Calculated properties

At the RPBE level, a single chromium atom on the (100) face of iridium (remark: the same calculation in r2SCAN+rVV10 missed its lab check on metal adatoms; functionals disagree on its spin) shows an E_ad, free-atom reference (negative for exothermic adsorption) of -3.744 eV.
At the LDA level, polar orthorhombic (Pca21) HfO2 with Sc on 12.5% of the cation sites and compensating vacancies on 3.12% of the O sites ((001) film at 0% biaxial strain, one quasi-random Hf28Sc4O62 cell, single domain, axis 1 the long one and 3 along the polarization as counted from fluorite) (remark: not checked against measurements) shows an elastic modulus C11 of 392 GPa, an elastic modulus C22 of 401 GPa, an elastic modulus C33 of 396 GPa, an elastic modulus C23 of 139 GPa, an elastic modulus C13 of 128 GPa and an elastic modulus C12 of 161 GPa.
According to HSE06 ΔSCF, an As atom (bonded to 1 Al at 2.43 Å and 3 Ga at 2.45 to 2.48 Å; 4.1 Å from the defect's centre; 4.9 Å into the Al0.25Ga0.75As from the interface) at Ga on As's site (charge -1; spin moment 1 μB; 4.9 Å into the Al0.25Ga0.75As from the interface) in a stack of pseudomorphic Al0.25Ga0.75As layer on a GaAs(001) substrate (remark: atoms' shifts narrowly missed their lab check; one small model of the interface; the alloy is an ordered stand-in; the mean of any spin-split line; not converged with the cell's size; includes this model's interface dipole) has an As 3d core-level shift relative to the mean binding energy inside defect-free GaAs of -0.42 eV.
At the HISS level, a pair made of an interstitial fluorine atom and a hafnium-for-silicon substitution (F_{i}–Hf_{Si}) in low quartz (SiO2) (μ_tot(q = 0) = 1 μB, μ_tot(q = -1) = 0 μB, q = -1 in a metastable atomic configuration) shows a ΔQ (0/-1) of 3.63 amu^½ Å and a maximum displacement of any atom between the q = 0 and q = -1 geometries of 0.24 Å.
At the r2SCAN with a full core hole level, the O atom (of those within 4 Å) whose 1s level changes most at an O vacancy (charge 0) in a-In–Ga–Zn–O with cation ratio In:Ga:Zn = 5:1:6 (remark: such values missed their lab check; a learned potential made the glass; some sites may ionize in a larger cell; some sites include a lasting rearrangement of the glass) shows a mean O K-edge absorption onset over 26 sites (cross-section threshold 0.25 Mb, 1 eV broadening, calibrated to the measured ZnO peak) of 531.66 eV, an onset energy E_onset of the O K absorption edge at 0.25 Mb (smallest of 26 site values, 1 eV broadening, calibrated against the measured ZnO peak) of 530.87 eV, a photon energy at which the O K-edge absorption cross-section rises to 0.25 Mb (highest of 26 sites, 1 eV broadening, calibrated on the experimental ZnO peak) of 532.59 eV, a site-to-site variation in the oxygen K-edge onset (1σ, 26 sites) of 0.51 eV, an onset energy of oxygen K-shell absorption (0.25 Mb crossing, 1 eV spectral broadening, calibrated with the measured ZnO peak, average of the 3 atoms with bonds to 1 Ga and 3 Zn) of 532.37 eV and a site-averaged O K-edge XANES onset energy (3 sites with 2 In, 1 Ga, and 1 Zn nearest neighbors, 0.25 Mb cross-section criterion, 1 eV broadening, energy scale aligned with the measured ZnO peak) of 531.55 eV.
At the ωB97M-V//ωB97X-D3(BJ) level, gas-phase ligand exchange between GeH3CH2CH3 and Zn(C2H5)2 to form GeH2(CH2CH3)2 and ZnH(C2H5) shows a κ_Eck at 100 °C for the highest-lying TS of 1, a κ_Eck at 200 °C for the highest-lying TS of 1, a κ_Eck at 300 °C for the highest-lying TS of 1 and a κ_Eck at 400 °C for the highest-lying TS of 1.
According to r²SCAN, a free-standing 0.78 nm thick (111) film of OsAl in Pm-3m (9 atomic layers, both faces Al-terminated) has a density of states at the Fermi level of 0.873 states/(eV atom).
At the HSE06 on r2SCAN geometries level, a Ga atom (bonded to 4 O; 3.68 Å from the defect) at an O vacancy holding one H (charge +1; as H on metal; the missing O was bonded to 3 Ga; nearest metals Ga at 1.8 Å, Ga at 2.1 Å, Ga at 2.4 Å, Ga at 3.2 Å and Ga at 3.5 Å) in Ga2O3 (amorphous) (remark: such values missed their lab check; a learned potential made the glass) shows a ⁷¹Ga quadrupole coupling C_Q (eQV_zz/h) of -25.1 MHz.
According to HSE06 on r2SCAN geometries, an O atom (bonded to 3 In and 1 Zn; 2.67 Å from the defect) at an O vacancy with one H 2.6 Å away (charge -1; as H on metal; the missing O was bonded to 2 In and 1 Zn; the metals nearest to the vacant site are In at 1.5 Å, In at 1.9 Å, Zn at 3.3 Å, Zn at 3.4 Å and Zn at 3.5 Å) in InGaZnO4 (amorphous, low density, 5.53 g/cm³) (remark: such values missed their lab check; a learned potential made the glass; the structure isn't a minimum in HSE06; metals trap two of the electrons, and in HSE06 such forms are almost never as stable as charge +1) has a ¹⁷O quadrupolar coupling constant C_Q of 2.36 MHz.
At the rev-vdW-DF2//r2SCAN+rVV10 level, BCl3 on bare silicon(111), (2×2) with adatoms and rest atoms (non-dissociative adsorption, θ = 0.65 nm⁻²) (remark: the same calculation in r2SCAN+rVV10 missed its lab check; at best metastable, as a reacted form is lower in r2SCAN+rVV10) shows an electronic adsorption energy ΔE_ads, exothermic negative of -1.36 eV.
At the transition-state theory on PBEsol with r2SCAN+rVV10's prefactor level, the Pd monomer at an A step (square microfacet) on Cu(111) (remark: the same calculation in r2SCAN+rVV10 missed its lab check on barriers) shows a hop frequency per pathway for crossing the descending step at 25 °C of 0.010 s⁻¹, a hop frequency per pathway for crossing the descending step at 100 °C of 7.4 s⁻¹, a hop frequency per pathway for crossing the descending step at 250 °C of 14000 s⁻¹ and a hop frequency per pathway for crossing the descending step at 400 °C of 890000 s⁻¹.
According to RPBE//r2SCAN+rVV10, the reaction HF(g) → HF(surface, split or whole) on rearranged form of fluorinated monoclinic HfO2(-111), with F, after adsorbing 4.6 HF per nm² (1.31 nm² cell) (remark: not checked against measurements; a rebuilt layer, which a real surface needn't reach) has a mean reaction energy between zero coverage and this coverage of -0.87 eV and a mean energy of reaction for raising the coverage from 3.1 per nm² to this value of -0.73 eV.
According to HSE06, a pair made of a nitrogen-for-oxygen substitution and an aluminum-for-silicon substitution (N_{O}–Al_{Si}) in hafnon (HfSiO4) (charge +1, spin 1/2, about C1 symmetry, nucleus: O with 1 Si at 1.60 Å and 2 Hf at 2.13 to 2.33 Å, 2.49 Å from the atom with the most spin) (remark: this charge is never the stable one) has an isotropic hyperfine interaction with the oxygen-17 nucleus of -8.97 MHz, an A_dip(¹⁷O) (A∥ = A_iso + 2A_dip) of -8.78 MHz, an electric quadrupole interaction constant eQV_zz/h of O-17 of -2.90 MHz, a η_EFG of 0.78, an atomic spin population (Voronoi partitioning) of 0.049 electrons and a spin-up minus spin-down s occupation in the atom's PAW sphere of 0.001 electrons.
According to DD-r2SCAN, a pair made of an yttrium-for-hafnium substitution and a carbon-for-oxygen substitution (Y_{Hf}–C_{O}) in ordered Hf0.5Zr0.5O2 in Pc (chemically ordered alloy, most stable configuration at every charge state) (remark: its two charges lie on unlike sites or axes; not checked against measurements) has a (-/+) thermodynamic transition level above the valence band edge of 3.59 eV, a dε(+1/-1)/dP, referenced to the VBM of 0 meV/GPa and a d[E_C − ε(+1/-1)]/dP of 14 meV/GPa.
According to binary-encounter-Bethe (BEB) theory on G0W0 levels//ωB97X-D3(BJ), gaseous C6F6 (name: hexafluorobenzene) (remark: not checked against measurements) has a total electron-impact ionization cross section at 12 eV of 0.339 Å², a total electron-impact ionization cross section at 15 eV of 0.979 Å², a total electron-impact ionization cross section at 20 eV of 2.94 Å², a total electron-impact ionization cross section at 30 eV of 7.77 Å², a total electron-impact ionization cross section at 50 eV of 13.2 Å² and a total electron-impact ionization cross section at 70 eV of 15.4 Å².
According to PBE0-D3(BJ)/SMD//B3LYP-D4, the oxalic-acid wet-etch step cleaving the Al-N bond of Al(OH)2(H2O)-NHAl(OH)2(H2O), a cluster representing AlN, in water (with 3 extra explicit water molecules and 1 M etchant, route where the new group first attaches to the metal) (remark: this method missed its lab check; includes the metal's uptake of water; the metal may hold too few waters; forms with a further bridge, which can be much lower, were left out) has a Gibbs free energy of the reactant complex relative to the separated reactants at 25 °C of -41.7 kJ mol⁻¹, an activation free energy from the separated reactants to the first transition state (Al–O bond formation) at 25 °C of -2.6 kJ mol⁻¹, a G(first intermediate) − G(separated reactants) at 25 °C (intermediate with the bond intact and a new non-water group on the metal) of -54.6 kJ mol⁻¹, a Gibbs energy of the 2nd intermediate with respect to the infinitely separated reactants at 25 °C (bond retained, new group other than water coordinated to the metal) of -97.6 kJ mol⁻¹, a Gibbs free energy change from the isolated reactants to transition state 3 (aluminum–nitrogen bond scission) at 25 °C of -21.0 kJ mol⁻¹ and a ΔG of the product complex vs. separated reactants (25 °C) of -129.1 kJ mol⁻¹.
According to CCSD(T) with measured sublimation enthalpies, the reaction PtF6(g) + 3/2 (CH3)2NNH2(g) → Pt(s) + CH3NCH2(g) + HCN(g) + 1/2 N2(g) + 6 HF(g) has an enthalpy change of the reaction at 298 K of -10.61 eV.
At the rev-vdW-DF2 level, atomic hydrogen adsorbed as a layer on Rh(100) (in-plane cell area 1.16 nm²) shows a WF at 7.7 per nm² of 5.62 eV, a mean Bader partial charge summed over each adsorbate, at 7.7 adsorbates per square nanometer of -0.14 e, a WF at 10.3 per nm² of 5.69 eV, a mean Bader partial charge summed over each adsorbate, at 10.3 adsorbates per square nanometer of -0.14 e, a WF at 13.8 per nm² of 5.87 eV and a mean Bader partial charge summed over each adsorbate, at 13.8 adsorbates per square nanometer of -0.12 e.
At the HSE06 level, an extra H atom at an interstitial site in an m-HfO2(010) stack between TiN(001) electrodes, O-enriched by 7.5 per nm² (within the electrode, d = 3.9 Å from interface 2, 9.4×10¹³ cm^-2) (remark: one site in one model; only metastable here; not checked against measurements) shows a formation energy at the Fermi energy of the electrode, using the H2 molecule as the chemical potential reference of 2.05 eV.
At the rev-vdW-DF2 level, an ordered monolayer of the aminosilane C15H35NOSi (O-H* + R-SiMe2(NMe2) → O-SiMe2R* + HNMe2, R = 11-hydroxyundecyl) on 4H-SiC(0001), with one OH on each top Si atom (molecular coverage 3.05 nm⁻², 1 per periodic cell) (remark: this kind of calculation missed its lab check; on the hexagonally stacked one of this polytype's two terraces) shows a monolayer thickness (top atom of the uncoated surface to top atom of the molecules, excluding H) of 12.1 Å.
At the LC-ωPBE-D3(BJ)/SMD//B3LYP-D4 level, aqueous-phase Si–Cl bond breaking induced by the HF2⁻ ion in Si(SiH3)3–Cl (model cluster for halogen-etched silicon) (3 extra explicit H2O, [etchant] = 1 M, associative pathway) (remark: this method missed its lab check) shows a Gibbs free energy of the reactant complex relative to the separated reactants at 25 °C of 25.7 kJ mol⁻¹, an activation free energy from the separated reactants to the first transition state (Si–F bond formation) at 25 °C of 29.4 kJ mol⁻¹, a free energy ΔG of the reaction intermediate referenced to infinitely separated reactants (adduct, 25 °C) of -0.2 kJ mol⁻¹ and a ΔG of the product complex vs. separated reactants (25 °C) of -16.6 kJ mol⁻¹.
According to HISS, F on O's site in amorphous In-Ga oxide (In:Ga = 3:1) (at an O site originally bonded to Ga at 1.93 Å, Ga at 1.93 Å, In at 2.13 Å) (remark: a learned potential made the glass; not checked against measurements; one site in one model) has a Fermi level, counted upwards from the conduction band minimum, at which the ion takes two electrons and parts into a neutral O vacancy and a distant ion (charge +1) of 0.40 eV.
According to PBE0-D3(BJ)//ωB97X-D3(BJ), the gas-phase dissociative electron attachment e⁻ + YPhCl2 → YPhCl⁻ (rearranged) + Cl (remark: not checked against measurements) has a 0 K thermochemical threshold energy of 4.22 eV.
At the LAK on r2SCAN geometries level, a Zn atom (bonded to 4 O; 2.37 Å from the defect) at interstitial H (charge -1; as a hydroxyl; nearest metals Zn at 2.4 Å, Zn at 2.5 Å, In at 2.7 Å, In at 2.8 Å and In at 3.0 Å) in amorphous ternary oxide containing indium and zinc in a mole ratio of 2 to 1 (remark: such values missed their lab check; a learned potential made the glass; metals trap two of the electrons, and in HSE06 such forms are almost never as stable as charge +1; includes a lasting rearrangement of the glass) shows a ⁶⁷Zn quadrupole coupling C_Q (eQV_zz/h) of 21.5 MHz.
At the rev-vdW-DF2 level, Pt_1 on clean RuO2(110) shows a d_TS(ad–Ru), shortest, lowest-barrier hop of 2.32 Å, a z_TS − z_top(clean) for the lowest-barrier hop of 1.20 Å, a q_Bader at the saddle point of the easiest hop of -0.12 e and an abs(m_s) of the adatom from Hirshfeld partitioning, saddle point of the lowest-barrier hop of 0.22 μB.
At the LAK with a full core hole on r2SCAN geometries level, an O atom (of a hydroxyl; neighbours In at 2.18 Å (which has 6 O), In at 2.21 Å (6 O), In at 2.44 Å (6 O); H at 0.994 Å; 0.99 Å from the defect) at interstitial H (charge +1; as a hydroxyl; nearest metals Zn at 2.2 Å, In at 2.4 Å, In at 2.6 Å, Ga at 2.6 Å and In at 2.9 Å) in amorphous In-Ga-Zn oxide (In:Ga:Zn = 3:1:1) (remark: such values missed their lab check; a learned potential made the glass) shows an O K-edge XANES onset shift (same atom, with defect minus without) of 1.97 eV and an O K-edge XANES centroid shift (same atom, with defect minus without) of 1.24 eV.
At the PBEsol with a finer k-mesh on r2SCAN+rVV10 geometries level, a shorted capacitor of wurtzite Al0.67Sc0.33N (0001) between Ti-ended TiN(111) electrodes (8 cation planes thick, ordered alloy with zigzag chains of the rarer cation, rock-salt TiN strained to fit the film, abrupt single-domain model, with 1 N removed and 1 O added for each outermost cation at its top interface, at the bottom electrode) (remark: the same calculation in r2SCAN+rVV10 missed its lab check; the electrode is strained by up to 5.6%; a band edge is near the Fermi level in r2SCAN+rVV10, so carriers may spill into the film; includes any change in the interface's bonding) shows a ferroelectric modulation of the electron barrier height (polarisation away from minus towards the electrode) of -1.18 eV.
At the r²SCAN level, Ta-for-Ni substitution at the Σ9 (221)[1-10] STGB of CsCl-type NiAl (one solute per 0.74 nm² of boundary area) (remark: not checked against measurements) shows a segregation energy at the most stable site, relative to a substitutional site in bulk NiAl (negative = favorable segregation) of -1.44 eV.
At the r2SCAN+rVV10 on r2SCAN geometries level, one impact of a neutral 25 eV H atom on rearranged form of bare β-Si3N4(0001) (incident along the normal, on a line that passes 1.78 Å from N 0.8 Å below the top and 0.46 Å from Si 1.9 Å below the top, slab at 0 K, at the moment of the greatest force on the projectile) (remark: not checked against measurements; one trajectory, not a mean) shows a potential energy referenced to the undisturbed surface and a distant projectile of 16.55 eV.
According to harmonic transition-state theory on RPBE//rev-vdW-DF2, the reaction Sc(Me-amd)3* → Sc(CH3NC(CH3)NCH2)(Me-amd)2* + H* on Al/Sc-terminated Al3Sc(111) precovered with 6.9 H per nm² (2.03 nm² cell, Me-amd: N,N'-dimethylacetamidinate) (remark: the layer rearranges into a higher form than its reference, and a lower one may exist; the search may have missed a lower arrangement of the layer; may be too fast, as any rise to the separated fragments isn't counted) has a log₁₀ of the reaction probability per gas-surface collision at 300 °C, without blocking by the layer of -30.0.
According to HSE06-D3(BJ)//r2SCAN+rVV10 with a CCSD(T) cluster correction, the etch step (*Si)2SiF2 + F(g) → (*Si)SiF3 + *Si• (F• breaking the Si-Si back bond; once the site has reacted with 1 F2) on (100)-(2×1) Si0.5Ge0.5 with one F on each dimer atom (r(Si–F) 1.59 and 1.59 Å, r(Si–Si) 2.34 and 2.35 Å in the initial state, 1.22 nm² cell) (remark: not checked against measurements; its electronic state is in doubt; one random arrangement of the alloy) has a reaction energy referenced to the separated reactants of -3.90 eV.
According to TASK, O-deficient site (V_O) with added N close to the a-HfO2/a-In2O3 interface (6.5 Å from interface 1 on the amorphous In2O3 side) (remark: one site in one model; shallow levels aren't counted; the defect moves or rebonds away from this site; includes a wider rearrangement of the stack; a more oxidized form may be more stable; its depth differs with its charge) has an equilibrium trap charge state with E_F at E_v of a-In2O3 of 5 e and a stable charge state with the Fermi level at the conduction band minimum of a-In2O3 of 4 e.